| compound | system | functional | remark | result |
|---|---|---|---|---|
| amorphous In-Ga oxide (In:Ga = 2:1) | O atom (bonded to 4 In at 2.06 to 2.42 Å), defect-free, quenched sample 8 | r²SCAN with semicore states | such values missed their lab check; a learned potential made the glass; the sign means little, as η is near 1 | ¹⁷O quadrupole coupling constant (C_Q) 2.22 MHz |
| amorphous In-Ga oxide (In:Ga = 1:2) | O atom (bonded to 1 In and 2 Ga; 3.50 Å from the defect) at an O vacancy holding one H (charge -1; as H on metal; the missing O was bonded to 2 In and 1 Ga; nearest metals In at 1.6 Å, Ga at 1.8 Å, In at 2.5 Å, Ga at 3.1 Å and Ga at 3.3 Å) | HSE06 on r²SCAN geometries | such values missed their lab check; a learned potential made the glass; metals trap two of the electrons, and in HSE06 such forms are almost never as stable as charge +1 | ¹⁷O quadrupole coupling constant (C_Q) 4.95 MHz |
| amorphous gallium zinc oxide with an atomic Ga:Zn ratio of 2:1 | O atom (bonded to 3 Ga; 3.88 Å from the defect) at an O vacancy holding two H (charge +2; as one H on metal and a hydroxyl; the missing O was bonded to 2 Ga and 1 Zn; nearest metals Ga at 1.7 Å, Zn at 2.0 Å, Ga at 2.5 Å, Zn at 2.9 Å and Ga at 3.1 Å) | HSE06 on r²SCAN geometries | such values missed their lab check; a learned potential made the glass; includes a lasting rearrangement of the glass | ¹⁷O quadrupole coupling constant (C_Q) 4.49 MHz |
| amorphous indium gallium oxide with an atomic In:Ga ratio of 1:5 | O atom (bonded to 1 In and 2 Ga; 2.80 Å from the defect) at an O vacancy holding one H (charge +1; as H on metal; the missing O was bonded to 1 In and 2 Ga; nearest metals Ga at 1.7 Å, In at 2.2 Å, Ga at 2.8 Å, Ga at 3.0 Å and Ga at 3.3 Å) | LAK on r²SCAN geometries | such values missed their lab check; a learned potential made the glass; includes a lasting rearrangement of the glass | ¹⁷O quadrupole coupling constant (C_Q) 2.41 MHz |
| amorphous gallium zinc oxide with an atomic Ga:Zn ratio of 1:1 | O atom (neighbours Ga at 1.91 Å (which has 5 O), Zn at 2.01 Å (5 O), Zn at 2.06 Å (4 O), Zn at 2.07 Å (4 O); 2.72 Å from the defect) at an O vacancy (charge 0; the missing O was bonded to 2 Ga and 1 Zn; nearest metals Ga at 1.5 Å, Ga at 1.6 Å, Zn at 2.3 Å, Zn at 3.3 Å and Ga at 3.6 Å) | LAK on r²SCAN geometries | such values missed their lab check; a learned potential made the glass | ¹⁷O quadrupole coupling constant (C_Q) -2.21 MHz; asymmetry parameter η of the electric field gradient tensor 0.67 |
| a-InGaZnO (In:Ga:Zn = 2:1:3) | O atom (bonded to 2 In, 1 Ga and 1 Zn at 1.83 to 2.42 Å), pristine, quenched model 7 | LAK on r²SCAN geometries | such values missed their lab check; a learned potential made the glass | ¹⁷O quadrupole coupling constant (C_Q) -2.45 MHz |
| amorphous gallium zinc oxide with an atomic Ga:Zn ratio of 1:2 | O atom (bonded to 1 Ga and 3 Zn; to 1 Ga and 2 Zn without the defect; 3.41 Å from the defect) at interstitial H (charge -1; as H on metal; nearest metals Zn at 1.6 Å, Zn at 1.6 Å, Ga at 3.0 Å, Zn at 3.5 Å and Zn at 3.6 Å) | DFT (r2SCAN) | such values missed their lab check; a learned potential made the glass; usually not the lowest form at this charge; includes a lasting rearrangement of the glass | ¹⁷O quadrupole coupling constant (C_Q) 5.37 MHz; asymmetry parameter η of the electric field gradient tensor 0.65 |
| a-InGaZnO (In:Ga:Zn = 3:2:1) | O atom (bonded to 2 Ga and 1 Zn; to 1 In, 2 Ga and 1 Zn without the defect; 3.15 Å from the defect) at an O vacancy holding one H (charge -1; as H on metal; the missing O was bonded to 2 In and 2 Ga; nearest metals Ga at 1.6 Å, In at 2.1 Å, Ga at 2.2 Å, In at 2.8 Å and Zn at 3.4 Å) | DFT (r2SCAN) | such values missed their lab check; a learned potential made the glass; it may ionize in a larger cell; metals trap two of the electrons, and in HSE06 such forms are almost never as stable as charge +1; the sign means little, as η is near 1 | ¹⁷O quadrupole coupling constant (C_Q) 3.58 MHz; asymmetry parameter η of the electric field gradient tensor 0.93 |
| amorphous indium zinc oxide with an atomic In:Zn ratio of 1:1 | O atom (bonded to 2 In and 2 Zn; to 2 In and 1 Zn without the defect; 2.65 Å from the defect) at interstitial H (charge -1; as H on metal; nearest metals In at 1.9 Å, Zn at 2.0 Å, In at 2.2 Å, In at 3.0 Å and In at 3.4 Å) | LAK on r²SCAN geometries | such values missed their lab check; a learned potential made the glass; usually not the lowest form at this charge; includes a lasting rearrangement of the glass | ¹⁷O quadrupole coupling constant (C_Q) 1.57 MHz |
| amorphous In-Ga oxide (In:Ga = 1:1) | O atom (bonded to 1 In and 2 Ga at 1.84 to 2.18 Å), defect-free, quenched sample 6 | LAK on r²SCAN geometries | such values missed their lab check; a learned potential made the glass | ¹⁷O quadrupole coupling constant (C_Q) 3.64 MHz |
| InGaZnO₄ in the amorphous phase | O atom (bonded to 1 In, 1 Ga and 1 Zn; 3.47 Å from the defect) at an O vacancy (charge +2; the missing O was bonded to 2 In and 2 Ga; nearest metals In at 2.2 Å, Ga at 2.3 Å, Ga at 2.4 Å, In at 2.7 Å and Ga at 3.3 Å) | HSE06 on r²SCAN geometries | such values missed their lab check; a learned potential made the glass; the sign means little, as η is near 1 | ¹⁷O quadrupole coupling constant (C_Q) -4.56 MHz |
| amorphous In-Ga-Zn oxide (In:Ga:Zn = 10:1:1) | O atom (bonded to 2 In, 1 Ga and 1 Zn at 1.91 to 2.40 Å), defect-free, quenched sample 7 | r²SCAN with semicore states | such values missed their lab check; a learned potential made the glass | ¹⁷O quadrupole coupling constant (C_Q) -2.43 MHz |
| a-InGaZnO (In:Ga:Zn = 1:2:1) | O atom (bonded to 1 In and 3 Ga at 1.87 to 2.41 Å), pristine, quenched model 8 | LAK on r²SCAN geometries | such values missed their lab check; a learned potential made the glass | ¹⁷O quadrupole coupling constant (C_Q) 3.42 MHz |
| a-InGaZnO (In:Ga:Zn = 1:4:1) | O atom (bonded to 1 Ga and 3 Zn at 1.85 to 2.05 Å), pristine, quenched model 4 | r²SCAN with semicore states | such values missed their lab check; a learned potential made the glass; the sign means little, as η is near 1 | ¹⁷O quadrupole coupling constant (C_Q) -2.69 MHz |
| a-InGaZnO (In:Ga:Zn = 1:1:2) | O atom (bonded to 1 In and 2 Ga; to 1 In, 1 Ga and 1 Zn without the defect; 2.48 Å from the defect) at interstitial H (charge -1; as H on metal; nearest metals Zn at 1.6 Å, In at 1.9 Å, Ga at 2.5 Å, Ga at 3.0 Å and Ga at 3.4 Å) | HSE06 on r²SCAN geometries | such values missed their lab check; a learned potential made the glass; usually not the lowest form at this charge; includes a lasting rearrangement of the glass | ¹⁷O quadrupole coupling constant (C_Q) 5.48 MHz |
| amorphous In-Ga-Zn oxide (In:Ga:Zn = 1:3:2) | O atom (bonded to 2 Ga and 1 Zn; 3.29 Å from the defect) at interstitial H (charge -1; as H on metal; nearest metals Zn at 1.7 Å, Zn at 1.7 Å, Ga at 2.6 Å, Ga at 3.0 Å and Zn at 3.6 Å) | DFT (r2SCAN) | such values missed their lab check; a learned potential made the glass; usually not the lowest form at this charge | ¹⁷O quadrupole coupling constant (C_Q) 4.07 MHz; asymmetry parameter η of the electric field gradient tensor 0.73 |